Compound	Space group	Theory	Remark	Formation energy from the elements [eV/atom]
trigonal Cd4S2SeTe	No. 156	r2SCAN	doubtful: it includes the strain energy of another functional's geometry	-0.7